| Crystal | Case | Theory | Remark | Result |
|---|---|---|---|---|
| the reaction Ru(C6H6)(chd)* → Ru(C6H6)* + chd* on Ru(10-11) | chd: 1,3-cyclohexadiene | harmonic transition-state theory on r2SCAN+rVV10//rev-vdW-DF2 | the same calculation in rev-vdW-DF2 missed its lab check on barriers; the path may rise further; only an estimate, as no saddle converged | 200 °C forward rate constant, log10(k/s⁻¹) 1.2; 300 °C forward rate constant, log10(k/s⁻¹) 3.3; 400 °C forward rate constant, log10(k/s⁻¹) 4.7; log10 γ at 300 °C, γ = reaction probability per gas-surface collision 0.0 |
| the reaction AlH(CH3)2* → Al(CH3)2* + H* on Al/Co-terminated CoAl(110) precovered with 14.3 Al per nm² | 0.91 nm² cell | harmonic transition-state theory on RPBE//rev-vdW-DF2 | it may split as it lands | 200 °C forward rate constant, log10(k/s⁻¹) 11.9; 300 °C forward rate constant, log10(k/s⁻¹) 12.2; 400 °C forward rate constant, log10(k/s⁻¹) 12.4 |
| the reaction Ir(CH2CHCH2)(CO)3* → Ir(CH2CCH2)(CO)3* + H* on Ir(211) precovered with 7.7 O per nm² | 1.82 nm² cell | harmonic transition-state theory on RPBE//rev-vdW-DF2 | an adsorbed state may be short-lived; it may split as it lands; the barrier may be too high, as the path starts above the reactants' lowest state; may be too fast, as any rise to the separated fragments isn't counted; the reactant is unbound in this method, so this means little | 200 °C forward rate constant, log10(k/s⁻¹) 2.8; 300 °C forward rate constant, log10(k/s⁻¹) 4.6; 400 °C forward rate constant, log10(k/s⁻¹) 5.8 |
| the reaction Cu(hfac)(cod)* → Cu(CF3C(O)CC(CF3)O)(cod)* + H* on Al-terminated θ-CuAl2(001) precovered with 1.6 hfac per nm² | 1.83 nm² cell, cod: 1,5-cyclooctadiene, hfac: hexafluoroacetylacetonate | harmonic transition-state theory on r2SCAN+rVV10//rev-vdW-DF2 | the same calculation in rev-vdW-DF2 missed its lab check on clean surfaces' barriers; the surface itself rearranges; the layer rearranges into a higher form than its reference, and a lower one may exist; an adsorbed state may be short-lived; it may split as it lands; may be too fast, as any rise to the separated fragments isn't counted | 200 °C forward rate constant, log10(k/s⁻¹) -8.2; 300 °C forward rate constant, log10(k/s⁻¹) -4.4; 400 °C forward rate constant, log10(k/s⁻¹) -1.7 |
| the reaction AlH* → Al* + H* on Pt(111) | - | harmonic transition-state theory on r2SCAN+rVV10//rev-vdW-DF2 | the same calculation in rev-vdW-DF2 missed its lab check on barriers; no saddle, as the path falls straight to the products | 200 °C forward rate constant, log10(k/s⁻¹) 11.3; 300 °C forward rate constant, log10(k/s⁻¹) 11.7; 400 °C forward rate constant, log10(k/s⁻¹) 12.0; log10 of the backward rate constant in site⁻¹ s⁻¹ at 300 °C and unit coverages 11.0 |
| reaction MoCp2Cl2* → MoCpCl2* + (Cp)* on Mo(110) precovered with 9.1 NH per nm² | 1.75 nm² surface supercell | harmonic transition-state theory on r2SCAN+rVV10//rev-vdW-DF2 | the same calculation in rev-vdW-DF2 missed its lab check on clean surfaces' barriers; the layer rearranges into a higher form than its reference, and a lower one may exist; an adsorbed state may be short-lived; the layer has a lower arrangement that the search missed; only an estimate, as no saddle converged; may be too fast, as any rise to the separated fragments isn't counted | 200 °C forward rate constant, log10(k/s⁻¹) 7.9; 300 °C forward rate constant, log10(k/s⁻¹) 8.7; 400 °C forward rate constant, log10(k/s⁻¹) 9.2 |
| dissociation of adsorbed HCO to adsorbed CH and O on Sc/Si-terminated ScSi(010) (unit cell with c < a < b) | - | harmonic transition-state theory on RPBE//rev-vdW-DF2 | - | 200 °C forward rate constant, log10(k/s⁻¹) 5.7; 300 °C forward rate constant, log10(k/s⁻¹) 7.1; 400 °C forward rate constant, log10(k/s⁻¹) 8.0; log10 of the backward rate constant in site⁻¹ s⁻¹ at 300 °C and unit coverages -2.5 |
| acac loss from adsorbed Rh(acac)(CO)₂, giving Rh(CO)₂* and acac*, over Rh(111) at a precoverage of 3.8 CO per nm² | 1.57 nm² cell, acac: acetylacetonate | harmonic transition-state theory on rev-vdW-DF2 | this method missed its lab check on clean surfaces' barriers; may be too fast, as any rise to the separated fragments isn't counted | 200 °C forward rate constant, log10(k/s⁻¹) 2.3; 300 °C forward rate constant, log10(k/s⁻¹) 4.1; 400 °C forward rate constant, log10(k/s⁻¹) 5.4; log10(s_r) at 300 °C, with s_r the reactive sticking coefficient without blocking by the layer 0.0 |
| elementary step Al(CH₃)₂ClF(ads) + ZrF₃(ads) → Zr(CH₃)F₃(ads) + Al(CH₃)ClF(ads) on Al-terminated D0_23 ZrAl₃(110) | - | harmonic transition-state theory on r2SCAN+rVV10//rev-vdW-DF2 | the same calculation in rev-vdW-DF2 missed its lab check on barriers; the saddle is only one stage's, and another may be higher; the barrier may be too low, as DFT didn't follow the whole path; DFT didn't follow the whole path | log10 of the forward reaction rate per site in s⁻¹ at unit coverages and 200 °C 2.8; log10 of the forward reaction rate per site in s⁻¹ at unit coverages and 300 °C 4.4; log10 of the forward reaction rate per site in s⁻¹ at unit coverages and 400 °C 5.5; log10 of the backward rate constant in site⁻¹ s⁻¹ at 300 °C and unit coverages -2.2 |
| reaction iPr-amd* → CH3CH(CH3)NCCH3* + CH3CH(CH3)N* on Ni/Si-terminated NiSi(010) (axes b < a < c) | iPr-amd: N,N'-diisopropylacetamidinate | harmonic transition-state theory on rev-vdW-DF2 | this method missed its lab check on barriers | 200 °C forward rate constant, log10(k/s⁻¹) 4.7; 300 °C forward rate constant, log10(k/s⁻¹) 6.1; 400 °C forward rate constant, log10(k/s⁻¹) 7.1; log10 of the backward rate constant in site⁻¹ s⁻¹ at 300 °C and unit coverages -2.0 |
| reaction MoO₂Cl₂* → MoOCl₂* + O* on Si-terminated tetragonal MoSi₂(112) precovered with 4.0 N(CH₃)₂ per nm² | 1.24 nm² surface supercell | harmonic transition-state theory on r2SCAN+rVV10//rev-vdW-DF2 | the same calculation in rev-vdW-DF2 missed its lab check on clean surfaces' barriers; the surface itself rearranges; it may split as it lands; may be too fast, as any rise to the separated fragments isn't counted | 200 °C forward rate constant, log10(k/s⁻¹) 10.3; 300 °C forward rate constant, log10(k/s⁻¹) 10.8; 400 °C forward rate constant, log10(k/s⁻¹) 11.1 |
| surface reaction CH₂CN_ads → CHCN_ads + H_ads on CoSi₂(110), Co/Si termination | - | harmonic transition-state theory on r2SCAN+rVV10//rev-vdW-DF2 | the same calculation in rev-vdW-DF2 missed its lab check on barriers | 200 °C forward rate constant, log10(k/s⁻¹) 9.5; 300 °C forward rate constant, log10(k/s⁻¹) 10.2; 400 °C forward rate constant, log10(k/s⁻¹) 10.7; log10 of the backward rate constant in site⁻¹ s⁻¹ at 300 °C and unit coverages 6.9 |
| surface reaction AlHF₂_ads → AlF₂_ads + H_ads on RuAl(110), Al/Ru termination | - | harmonic transition-state theory on rev-vdW-DF2 | this method missed its lab check on barriers | 200 °C forward rate constant, log10(k/s⁻¹) 11.7; 300 °C forward rate constant, log10(k/s⁻¹) 12.0; 400 °C forward rate constant, log10(k/s⁻¹) 12.2; log10 γ at 300 °C, γ = reaction probability per gas-surface collision 0.0 |
| dissociation of adsorbed HfNBr into adsorbed HfBr and N on Hf/N-terminated HfN(100) | - | harmonic transition-state theory on RPBE//rev-vdW-DF2 | - | 200 °C forward rate constant, log10(k/s⁻¹) -23.0; 300 °C forward rate constant, log10(k/s⁻¹) -16.8; 400 °C forward rate constant, log10(k/s⁻¹) -12.4; log10 of the backward rate constant in site⁻¹ s⁻¹ at 300 °C and unit coverages 8.2 |
| reaction Ti(CH3CH(CH2)O)(CH3CH(CH3)O)3* → Ti(CH3CH(CH3)O)3* + CH3CH(CH2)O* on Si/Ti-terminated Ti5Si3(0001) | - | harmonic transition-state theory on rev-vdW-DF2 | this method missed its lab check on barriers; the program warned about an electronic state; the barrier may be too low, as DFT didn't follow the whole path | 200 °C forward rate constant, log10(k/s⁻¹) 10.0; 300 °C forward rate constant, log10(k/s⁻¹) 10.6; 400 °C forward rate constant, log10(k/s⁻¹) 11.0; log10 of the backward rate constant in site⁻¹ s⁻¹ at 300 °C and unit coverages 1.0 |
| Si₂H₆* → SiH₃SiH₂* + H* on the Si-terminated Mo₃Si(110) surface with 3.7 PF₃/nm² preadsorbed | 1.35 nm² surface supercell | harmonic transition-state theory on RPBE//rev-vdW-DF2 | the layer rearranges into a higher form than its reference, and a lower one may exist; the reactant is unbound in this method, so this means little | 200 °C forward rate constant, log10(k/s⁻¹) 12.3; 300 °C forward rate constant, log10(k/s⁻¹) 12.5; 400 °C forward rate constant, log10(k/s⁻¹) 12.7 |
| reaction Si2Cl6* → 2 SiCl3* on Si-terminated PtSi(011) (axes b < a < c) precovered with 5.7 Cl per nm² | 1.58 nm² surface supercell | harmonic transition-state theory on optB88-vdW//rev-vdW-DF2 | the same calculation in rev-vdW-DF2 missed its lab check on clean surfaces' barriers; the surface itself rearranges; the layer rearranges into a higher form than its reference, and a lower one may exist; a lower path, on which other bonds change too, may exist; may be too fast, as any rise to the separated fragments isn't counted | 200 °C forward rate constant, log10(k/s⁻¹) -28.2; 300 °C forward rate constant, log10(k/s⁻¹) -21.3; 400 °C forward rate constant, log10(k/s⁻¹) -16.4 |
| reaction AlH3(N(CH3)3)* → AlH3* + N(CH3)3* on Al/Sc-terminated Al3Sc(111) precovered with 2.5 Me-amd per nm² | 2.03 nm² cell, Me-amd: N,N'-dimethylacetamidinate | harmonic transition-state theory on rev-vdW-DF2 | this method missed its lab check on clean surfaces' barriers; the layer rearranges into a higher form than its reference, and a lower one may exist; it may split as it lands; only an estimate, as no saddle converged; may be too fast, as any rise to the separated fragments isn't counted | 200 °C forward rate constant, log10(k/s⁻¹) 9.0; 300 °C forward rate constant, log10(k/s⁻¹) 9.9; 400 °C forward rate constant, log10(k/s⁻¹) 10.5 |
| Ni adatom formation via Ni(CH₃CH(CH₃)NCHCHNC(CH₃)CH₃)* → Ni* + CH₃CH(CH₃)NCHCHNC(CH₃)CH₃* on the Al-terminated (101̄1) face of Ni₂Al₃ | - | harmonic transition-state theory on r2SCAN+rVV10//rev-vdW-DF2 | the same calculation in rev-vdW-DF2 missed its lab check on barriers | 200 °C forward rate constant, log10(k/s⁻¹) 6.0; 300 °C forward rate constant, log10(k/s⁻¹) 7.2; 400 °C forward rate constant, log10(k/s⁻¹) 8.0; log10 of the backward rate constant in site⁻¹ s⁻¹ at 300 °C and unit coverages 5.5 |
| elementary step Hf(CH₂)* → CH₂* + Hf* on an Si-terminated HfSi(210) slab (lattice setting b < c < a) | - | harmonic transition-state theory on r2SCAN+rVV10//rev-vdW-DF2 | the same calculation in rev-vdW-DF2 missed its lab check on barriers | 200 °C forward rate constant, log10(k/s⁻¹) 0.8; 300 °C forward rate constant, log10(k/s⁻¹) 2.8; 400 °C forward rate constant, log10(k/s⁻¹) 4.1; log10 of the backward rate constant in site⁻¹ s⁻¹ at 300 °C and unit coverages 7.7 |
| the reaction NiCl2* → NiCl* + Cl* on Si-terminated NiSi2(111) precovered with 8.7 Cl per nm² | 1.15 nm² cell | harmonic transition-state theory on rev-vdW-DF2 | this method missed its lab check on clean surfaces' barriers; the surface itself rearranges; the saddle has no imaginary mode on a rigid slab | 200 °C forward rate constant, log10(k/s⁻¹) 7.5; 300 °C forward rate constant, log10(k/s⁻¹) 8.5; 400 °C forward rate constant, log10(k/s⁻¹) 9.2 |
| transfer of one chlorine atom from CoCl₂* to the surface, leaving CoCl*, on CoSi(100) (Co/Si-terminated, 6.8 preadsorbed CH₃/nm²) | 1.17 nm² surface supercell | harmonic transition-state theory on rev-vdW-DF2 | this method missed its lab check on clean surfaces' barriers; the layer rearranges into a higher form than its reference, and a lower one may exist; the barrier may be too high, as the path starts above the reactants' lowest state | 200 °C forward rate constant, log10(k/s⁻¹) 5.5; 300 °C forward rate constant, log10(k/s⁻¹) 6.9; 400 °C forward rate constant, log10(k/s⁻¹) 7.8; log10 of the backward rate constant in site⁻¹ s⁻¹ at 300 °C and unit coverages 4.9 |
| Al(CH₃)* + H* → Al* + CH₄* on the Al-terminated NiAl(100) surface | - | harmonic transition-state theory on RPBE//rev-vdW-DF2 | - | log10 of the forward reaction rate per site in s⁻¹ at unit coverages and 200 °C -8.0; log10 of the forward reaction rate per site in s⁻¹ at unit coverages and 300 °C -4.4; log10 of the forward reaction rate per site in s⁻¹ at unit coverages and 400 °C -1.8; log10 of the backward rate constant in site⁻¹ s⁻¹ at 300 °C and unit coverages -1.5 |
| reaction Ti(N(CH3)2)2Cl2* → Ti(N(CH3)2)Cl2* + N(CH3)2* on Si/Ti-terminated C54-TiSi2(131) (axes a < b < c) | - | harmonic transition-state theory on optB88-vdW//rev-vdW-DF2 | the same calculation in rev-vdW-DF2 missed its lab check on barriers; it probably has a faster way to split | 200 °C forward rate constant, log10(k/s⁻¹) 8.0; 300 °C forward rate constant, log10(k/s⁻¹) 8.8; 400 °C forward rate constant, log10(k/s⁻¹) 9.4; log10 of the backward rate constant in site⁻¹ s⁻¹ at 300 °C and unit coverages -1.8; log10 γ at 300 °C, γ = reaction probability per gas-surface collision 0.0 |